With r2SCAN+U, we obtain for GaNiNa$_2$F$_7$ (space group Imma) a 3d-projected electron count per Ni site in the occupied bands of 8.1, a barycentre of the filled part of the Ni 3d band referenced to the valence band edge E$_v$ of -1.61 eV, a 4s-projected electron count per Ga site in the occupied bands of 0.4, a barycentre of the filled part of the Ga 4s band referenced to the valence band edge E$_v$ of -6.73 eV, a 4p-projected electron count per Ga site in the occupied bands of 0.5 and a barycentre of the filled part of the Ga 4p band referenced to the valence band edge E$_v$ of -4.63 eV. With r2SCAN+rVV10, we obtain for C$_{14}$H$_{16}$N$_2$O$_6$Zn (space group P2$_1$/c) a 2p-projected electron count per C site in the occupied bands of 2.7, a barycentre of the filled part of the C 2p band referenced to the valence band edge E$_v$ of -4.91 eV, a 2p-projected electron count per O site in the occupied bands of 4.9 and a barycentre of the filled part of the O 2p band referenced to the valence band edge E$_v$ of -3.50 eV. With DFT (r2SCAN), we obtain for Ag$_4$ScCa$_3$ (space group P4/mmm) a 3d-projected electron count per Sc site in the occupied bands of 1.9, a DOS-weighted average of E − E$_F$ over occupied Sc 3d states of -1.67 eV, a 4d-projected electron count per Ag site in the occupied bands of 9.9 and a DOS-weighted average of E − E$_F$ over occupied Ag 4d states of -5.13 eV. With DFT (r2SCAN), we obtain for Pd$_8$ScSb$_2$ (space group Immm) a 3d-projected electron count per Sc site in the occupied bands of 1.7, a DOS-weighted average of E − E$_F$ over occupied Sc 3d states of -2.82 eV, a 4d-projected electron count per Pd site in the occupied bands of 9.4, a DOS-weighted average of E − E$_F$ over occupied Pd 4d states of -3.14 eV, a 5s-projected electron count per Sb site in the occupied bands of 1.5 and a DOS-weighted average of E − E$_F$ over occupied Sb 5s states of -10.38 eV.